Calculated properties

Within LAK on r2SCAN geometries, Ta_Zn-doped Zn₂SnO₄ (P₄₁₂₂) at 6.25% site fraction, 1.5×10²¹ Ta/cm³ (neutral impurity under periodic boundary conditions, site surrounded by 6 O, site-symmetry group 1, cell held at the undoped r2SCAN lattice, without spin-orbit coupling) (remark: not checked against measurements; its carriers are neither clearly free nor bound) is found to have a doping-induced shift of the lowest level of the split valence band edge (majority spin) of -0.356 eV, a spectral weight of the lowest majority-spin VBM-derived level of 9 %, a doping-induced shift of the second-lowest level of the split valence band edge (majority spin) of -0.105 eV, a spectral weight of the second-lowest majority-spin level derived from the valence-band edge of 16 %, a shift on doping of the third level from the bottom of the split valence band edge, spin majority of -0.054 eV and a majority-spin weight of the third-lowest level split from the VBM of 11 %.
The Ti_Si–Hᵢ pair in β-silicon nitride (lowest-energy structure taken separately for each charge) was studied in DD-r2SCAN (remark: not checked against measurements), where its relaxation volume for q = -1, EF at the VBM equals 9.6 Å^3, its relaxation volume in charge state -1 with the Fermi level at the conduction band minimum equals 7.3 Å^3, its strain derivative of the defect formation energy, dE_f/dε, for biaxial tension in the (001) plane, q = -1, EF at the VBM equals -173 meV/%, its rate of change of the formation energy with uniaxial-stress tensile strain along [100], q = -1, Fermi energy at the valence band edge, lowest value over orientations equals -104 meV/% and its max. dE_f/dε over orientations (uniaxial stress ∥ [100], tensile ε > 0, q = -1, EF = E_VBM) equals -14 meV/%.
Within r2SCAN-D4/SMD//B3LYP-D4, the aqueous cleavage of the Si-N bond of SiF3-N(CH3)SiH3 (a cluster model of SiCN) by HF2⁻ (3 further explicit waters, etchant at 1 mol/L, associative path) (remark: this method missed its lab check) is found to have a free energy of the pre-reaction complex with respect to the isolated reactants at 25 °C of 23.0 kJ/mol, a Gibbs free energy change at 25 °C from the separated reactants to transition state 1 (Si-F bond-forming step) of 27.8 kJ/mol, a free energy of intermediate 1 (adduct) at 25 °C with respect to the separated reactants of -12.8 kJ/mol, a G_rel of the 2nd TS (H transfer, 25 °C, reference: reactants at infinite separation) of -7.9 kJ/mol, a relative free energy at 25 °C of the adduct formed as the second intermediate, with the sum of the isolated reactants set to zero of -28.7 kJ/mol and a free energy of the Si–O bond-forming transition state TS3 relative to the isolated reactants at 25 °C of -19.5 kJ/mol.
Within ωB97M-V/C-PCM//B3LYP-D4, the aqueous cleavage of the Si-O bond of Si(OH)3-OAs(OH)2 (a cluster model of arsenic-doped oxide) by H3PO4 with H3O⁺ (3 additional explicit water molecules, 1 M preassociated etchant, associative pathway) (remark: this method missed its lab check) is found to have a Gibbs energy of activation for TS1 measured from the separated reactants (Si-O formation and H transfer, 25 °C) of 45.5 kJ/mol, a free energy of the adduct intermediate relative to the isolated reactants at 25 °C of 26.2 kJ/mol, a ΔG‡ of TS2 (Si–O scission with 2 H transfers, 25 °C) measured from the separated reactants of 69.3 kJ/mol and a ΔGPC relative to isolated reactants (T = 25 °C) of 17.5 kJ/mol.
Mn_2 on clean C54 TiSi₂(001) (putative global minimum, unreacted with the surface) was studied in PBEsol (remark: the same calculation in r2SCAN+rVV10 missed its lab check; rests on an intact structure that is metastable against reacting with the surface; the thin slab distorts; the surface is metastable, as it has a lower form), where its −E_form per atom of the adsorbed cluster, relative to isolated adatoms (positive = stable) equals 0.42 eV, its ΔE for detaching one adatom to infinite separation on the surface equals 0.84 eV and its cluster binding energy per atom with respect to atoms in vacuum (> 0 if bound) equals 3.50 eV.
The Ta_Zr–Y_Zr pair in m-zirconium oxide (charge +1, spin 1/2, about C1 symmetry, nucleus: O with 3 Zr at 2.03 to 2.18 Å, 2.77 Å from the atom with the most spin) was studied in r2SCAN on HSE06 geometries (remark: in a test radical the isotropic part was over 25% off the all-electron value), where its Fermi contact hyperfine coupling a_iso of ¹⁷O equals -13.1 MHz and its A_dip(¹⁷O) (A∥ = A_iso + 2A_dip) equals -12.4 MHz.
O₂* → 2 O* on CH₃-precovered Ru(0001) (5.9 CH₃/nm²) (surface cell area 1.02 nm²) was studied in r2SCAN+rVV10//rev-vdW-DF2 (remark: the same calculation in rev-vdW-DF2 missed its lab check on clean surfaces' barriers), where its reverse activation barrier from the separately adsorbed products equals 3.61 eV.
Within rev-vdW-DF2, Cu_Al at the CSL interface between NiAl(110) and bilayer graphene (1.04 nm² per solute atom, 9:20 coincidence of surface unit cells, 30° in-plane rotation, strain in graphene of 0.8% and -1.2%) (remark: the same calculation in r2SCAN missed its lab check; an idealized interface, with no sites tried inside the graphene) is found to have a Rice-Wang change in work of separation per solute atom, solute on the NiAl fracture surface (negative if embrittling) of -0.01 eV.
gaseous CuO (name: copper monoxide) was studied in G0W0@ωB97X-D3(BJ)//ωB97X-D3(BJ) (remark: not checked against measurements), where its EB of occupied level 13 (numbered from the HOMO, degenerate levels grouped) equals 25.8 eV and its EB of occupied level 14 (numbered from the HOMO, degenerate levels grouped) equals 28.0 eV.
Within r2SCAN+rVV10, a C atom (in C9H17N2Zr; bonded to 3 H and N; one of 4 alike) of the adsorbed product of the step O-H* + ZrCp(NMe2)3 → O-Zr(C5H5)(NMe2)2* + HNMe2 on β-phase Ga₂O₃ (010) facet with a hydroxyl layer of 5.8 terminally bound and 5.8 bridge-bonded OH per nm² (adsorbed at a surface density of 0.73 × 10¹⁴ per cm²) (remark: the product may have lower forms) is found to have a d_min(C–H) of 1.09 Å, a longest C–H bond of 1.11 Å, a bond distance R(C–N) of 1.45 Å and a vertical distance above the highest heavy atom of the adsorbate-free surface of 1.7 Å.
Within ωB97X-D3(BJ), the reactant complex of the gas-phase ligand exchange VOCl3 + Al(N(CH3)2)3 → VO(N(CH3)2)Cl2 + Al(N(CH3)2)2Cl (in the singlet electronic state) is found to have a V-Cl bond length (bond that breaks during the reaction) of 2.15 Å, a Mayer bond order for the vanadium–chlorine bond that undergoes cleavage in the reaction of 1.16, an Al-N bond length (bond that breaks during the reaction) of 1.94 Å, a Mayer bond order for the aluminum–nitrogen bond that undergoes cleavage in the reaction of 0.63, a V-N bond distance (bond that forms during the reaction) of 2.19 Å and a MBO(V–N) for the bond formed during the reaction of 0.60.
Co_2/AlN(101̄0) (clean surface) (putative global minimum, unreacted with the surface) was studied in HSE06+D3(BJ)//r2SCAN+rVV10 (remark: the same calculation in r2SCAN+rVV10 missed its lab check), where its −E_form per atom of the adsorbed cluster, relative to isolated adatoms (positive = stable) equals 0.38 eV, its ΔE for detaching one adatom to infinite separation on the surface equals 0.77 eV and its cluster binding energy per atom with respect to atoms in vacuum (> 0 if bound) equals 2.73 eV.
Within r2SCAN+rVV10 on rev-vdW-DF2 geometries, an ordered monolayer of the aminosilane C10H17NSi (O-H* + R-SiMe2(NMe2) → O-SiMe2R* + HNMe2, R = phenyl) on hydroxylated monoclinic HfO₂(001) at a bridging-OH density of 7.6 nm⁻² (2.53 molecules per square nanometre, with 2 in the computational cell) (remark: this kind of calculation missed its lab check; such changes were mostly too negative) is found to have a ΔΦ (vacuum level shift, no band bending) of -0.47 eV.
Within HSE06, interstitial P in MgZn7Se8 (space group F-43m) (an ordered alloy) (remark: a lower state may be missing; the host's gap may be too narrow; this method missed its lab check) is found to have an ε(1+/0) − Ev of 1.41 eV, a donor ionization energy (1+/0) of 1.09 eV, an acceptor ionization energy (0/1-) of 1.66 eV and an Ec − ε(0/1-) of 0.84 eV.
A Br atom (in BBr2; bonded to B; one of 2 alike) of the adsorbed product of the step O-H* + BBr3 → O-BBr2* + HBr on α-cristobalite SiO2(101) with 4.9 single silanols per nm² (coverage 0.61 per nm²) was studied in PBEsol ΔSCF on r2SCAN+rVV10 geometries (remark: its lab check passed, but had no case like this; the product may have lower forms), where its binding energy Eb of the bromine 3d5/2 level with respect to the vacuum level of the surface without adsorbates (calibrated to one measured line) equals 75.82 eV.
Pd on Ga's site in zinc-blende GaAs (space group F-43m) (charge -1, spin 1, about C3v symmetry, nucleus: Pd with 4 As at 2.44 to 2.46 Å, part of the defect and with the most spin) was studied in DD-PBE0 on HSE06 geometries (remark: transition-metal guests' couplings missed their lab check; the ground state is unsure; sensitive to the k-mesh; the orbital term is left out, and may be large), where its isotropic ¹⁰⁵Pd hyperfine coupling a equals 22.1 MHz and its axial term (A∥ − a)/2 of the hyperfine interaction with the palladium-105 nucleus equals 9.52 MHz.
Within transition-state theory with Eckart tunneling on PW6B95-D3(BJ)//ωB97X-D3(BJ), the gas-phase addition WO2Cl2 + GeH4 → W(GeH3O)(OH)Cl2 (remark: not checked against measurements; needs a change of spin, so may be far slower; may be far slower at low pressure; a path in another spin may be far faster; strong spin-orbit coupling is left out) is found to have a common logarithm of the limiting high-pressure second-order rate constant in cm³/(molecule·s) at 100 °C via the singlet pathway of -42.0, a common logarithm of the limiting high-pressure second-order rate constant in cm³/(molecule·s) at 200 °C via the singlet pathway of -36.0, a common logarithm of the limiting high-pressure second-order rate constant in cm³/(molecule·s) at 300 °C via the singlet pathway of -32.0 and a common logarithm of the limiting high-pressure second-order rate constant in cm³/(molecule·s) at 400 °C via the singlet pathway of -29.2.
An ordered monolayer of the thiol C4H10S (R-SH → RS* + ½ H2, R = butyl) on bare Re(0001) surface (5.08 molecules per square nanometre, with 1 in the computational cell) was studied in r2SCAN+rVV10 on rev-vdW-DF2 geometries (remark: not checked against measurements), where its SAM formation energy per molecule vs the unfunctionalized surface and gas-phase precursor (negative if exothermic) equals -2.34 eV and its work function of the bare surface equals 5.16 eV.
An O atom (neighbours Zn at 1.92 Å (which has 4 O), Zn at 1.96 Å (3 O), Zn at 1.98 Å (3 O), In at 2.20 Å (5 O); 2.82 Å from the defect) at an O vacancy holding two H (charge 0; as two H on metals; the missing O was bonded to 1 Ga and 2 Zn; nearest metals Ga at 1.9 Å, Zn at 1.9 Å, Zn at 2.1 Å, Zn at 3.1 Å and Ga at 3.3 Å) in amorphous In-Ga-Zn oxide (In:Ga:Zn = 1:1:2) was studied in r2SCAN (remark: not checked against measurements; a learned potential made the glass; with the core hole its sign may differ), where its O 1s binding energy shift without final-state effects, relative to the O average in the defect-free film equals 0.23 eV and its O 1s binding energy shift in the initial-state approximation, relative to the same atom without the defect equals 0.30 eV.
Within r2SCAN, As on Si's site next to interstitial F in 4H-SiC (space group P63mc) (4H polytype, charge 0, on the Si site with 4 C at 1.88 to 1.89 Å, atom: As with 4 C at 1.93 to 1.95 Å, part of the defect) is found to have a net Bader charge on As in the ground state of 1.28 e.
Within r2SCAN, the Cl_O–V_O pair in rutile germanium oxide (lowest-energy state along the hop path) (remark: the pair may not be bound; a rival form or path lies close; not checked against measurements) is found to have a min eig(Pij), elastic dipole tensor, q = +3, EF − E_VBM = 0 (positive for expansion) of 20.0 eV, an intermediate principal value of the elastic dipole tensor (positive = expansive) for charge state +3, Fermi level at the VBM of 26.4 eV and a largest principal value of the elastic dipole tensor in charge state +3 with the Fermi level at the VBM (positive for lattice expansion) of 28.0 eV.
The Sn_Si–Te_Si pair in c-silicon (charge +1, spin 1/2, about C3v symmetry, nucleus: Si with 4 Si at 2.35 to 2.36 Å, 5.74 Å from the atom with the most spin, mean of 3 alike) was studied in r2SCAN on HSE06 geometries (remark: probably depends on the cell's size; the isotropic part lacks core polarization), where its ²⁹Si Fermi contact term equals -17.9 MHz and its axial component b of the ²⁹Si hyperfine tensor (A∥ = a + 2b) equals -0.26 MHz.
Within r2SCAN, the point defect Cu_Al in InAl₃P₄ (space group P4̄3m, No. 215) (alloy with an ordered atomic arrangement) (remark: this charge state isn't settled) is found to have a dNN(Cu–P) at q = +1 of 2.30 Å and an off-center displacement of Cu (charge state +1) of 0.05 Å.
An O atom (bonded to 3 Al at 1.73 to 1.89 Å; 3.0 Å from the defect's centre; 3.8 Å into the amorphous Al2O3 from the interface) at an O vacancy with 2 N in place of 2 O beside it (charge +3; spin moment 1 μB; 0.8 Å into the amorphous Al2O3 from the interface) in a stack of a-Al₂O₃ on a-InGaZn₄O₇ was studied in HSE06 ΔSCF (remark: atoms' shifts narrowly missed their lab check; one small model of the interface; the mean of any spin-split line; includes a wider rearrangement of the stack; atoms move off their sites), where its O 1s binding energy shift with respect to the same atom without the defect equals 1.52 eV.